Calculated properties

GAM run on ZrAg₃NaSeS₃ in No. 160 finished: longitudinal speed of sound in a polycrystal = 3.016 km/s, transverse speed of sound in a polycrystal = 1.600 km/s, elastic Debye temperature = 174.8 K
GGA-PBEsol run on Ni₅Co in No. 65 finished: longitudinal speed of sound in a polycrystal = 6.407 km/s, transverse speed of sound in a polycrystal = 3.500 km/s, elastic Debye temperature = 532.5 K
GGA-PBEsol run on dicobalt boride in No. 139 finished: longitudinal speed of sound in a polycrystal = 6.682 km/s, transverse speed of sound in a polycrystal = 2.862 km/s, elastic Debye temperature = 460.8 K
PET-OMAD-S (machine-learned potential) run on AlIn₅As₄P₂ in No. 1 finished: longitudinal speed of sound in a polycrystal = 4.333 km/s, transverse speed of sound in a polycrystal = 2.328 km/s, elastic Debye temperature = 260.3 K
GGA-PBEsol run on Y2Co3Rh in R-3m (remark: not the ground state) finished: longitudinal speed of sound in a polycrystal = 4.605 km/s, transverse speed of sound in a polycrystal = 2.343 km/s, elastic Debye temperature = 315.2 K
GGA-PBEsol run on Cd₃MgTeSe₃ in No. 160 finished: longitudinal speed of sound in a polycrystal = 3.595 km/s, transverse speed of sound in a polycrystal = 1.672 km/s, elastic Debye temperature = 182.1 K
GGA-PBEsol run on MoRe₂Ti₅ in No. 25 finished: longitudinal speed of sound in a polycrystal = 5.368 km/s, transverse speed of sound in a polycrystal = 2.771 km/s, elastic Debye temperature = 370.4 K
GGA-PBEsol run on K2Li4SbAs in Pmm2 finished: longitudinal speed of sound in a polycrystal = 3.766 km/s, transverse speed of sound in a polycrystal = 2.207 km/s, elastic Debye temperature = 249.2 K
GGA-PBEsol run on half-Heusler NiTiGe finished: longitudinal speed of sound in a polycrystal = 6.443 km/s, transverse speed of sound in a polycrystal = 3.660 km/s, elastic Debye temperature = 495.9 K
r²SCAN run on In₃Pt₂PdTi₃ in No. 174 finished: longitudinal speed of sound in a polycrystal = 4.562 km/s, transverse speed of sound in a polycrystal = 2.308 km/s, elastic Debye temperature = 296.2 K
GGA-PBEsol run on CaSr₄Ba in No. 38 finished: longitudinal speed of sound in a polycrystal = 2.732 km/s, transverse speed of sound in a polycrystal = 1.554 km/s, elastic Debye temperature = 138.6 K
GGA-PBEsol run on Zr₆TeSe₅ in No. 189 finished: longitudinal speed of sound in a polycrystal = 5.517 km/s, transverse speed of sound in a polycrystal = 3.197 km/s, elastic Debye temperature = 389.6 K
vdW-DF-cx run on cubic potassium metaniobate finished: longitudinal speed of sound in a polycrystal = 8.607 km/s, transverse speed of sound in a polycrystal = 5.031 km/s, elastic Debye temperature = 705.4 K
PET-MAD-S 1.6+D3(BJ) (machine-learned potential) run on CaHe2ZrF6 in Fm-3m finished: longitudinal speed of sound in a polycrystal = 5.267 km/s, transverse speed of sound in a polycrystal = 2.366 km/s, elastic Debye temperature = 317.0 K
GGA-PBEsol run on PtCo₂Mo in No. 119 finished: longitudinal speed of sound in a polycrystal = 5.794 km/s, transverse speed of sound in a polycrystal = 3.105 km/s, elastic Debye temperature = 444.0 K
MACE-MPA-0+D3(BJ) (machine-learned potential) run on InAl₂Si₃C₃N₃ in No. 157 finished: longitudinal speed of sound in a polycrystal = 9.096 km/s, transverse speed of sound in a polycrystal = 5.242 km/s, elastic Debye temperature = 779.0 K
MACE-MPA-0 (machine-learned potential) run on B2 iron monosilicide finished: longitudinal speed of sound in a polycrystal = 9.063 km/s, transverse speed of sound in a polycrystal = 4.846 km/s, elastic Debye temperature = 743.9 K [measured: FeSi (epsilon, P213): Debye temperature = 494 K (from Mössbauer f-factor, 300-850 K, Mössbauer spectroscopy)]
EAM (force field) run on Pd₁₂W in No. 204 finished: longitudinal speed of sound in a polycrystal = 4.492 km/s, transverse speed of sound in a polycrystal = 1.876 km/s, elastic Debye temperature = 251.3 K
PBEsol+D3(BJ) run on AgCuMgI₄ in No. 82 finished: longitudinal speed of sound in a polycrystal = 2.676 km/s, transverse speed of sound in a polycrystal = 1.226 km/s, elastic Debye temperature = 130.3 K
GGA-PBEsol run on Sr3Au2Sn2Pb2 in Cm finished: longitudinal speed of sound in a polycrystal = 2.974 km/s, transverse speed of sound in a polycrystal = 1.602 km/s, elastic Debye temperature = 173.9 K
GGA-PBEsol run on ordered Zr₁.₅Ti₀.₅B in No. 8 finished: longitudinal speed of sound in a polycrystal = 6.183 km/s, transverse speed of sound in a polycrystal = 3.504 km/s, elastic Debye temperature = 465.6 K
LDA run on K4ICl3 in Pm-3m finished: longitudinal speed of sound in a polycrystal = 3.631 km/s, transverse speed of sound in a polycrystal = 1.970 km/s, elastic Debye temperature = 207.0 K
PET-OMat-S (machine-learned potential) run on PtPS in No. 198 finished: longitudinal speed of sound in a polycrystal = 4.437 km/s, transverse speed of sound in a polycrystal = 2.051 km/s, elastic Debye temperature = 268.8 K
GGA-PBEsol run on Mn₂CaNP in No. 63 finished: longitudinal speed of sound in a polycrystal = 7.426 km/s, transverse speed of sound in a polycrystal = 4.073 km/s, elastic Debye temperature = 584.9 K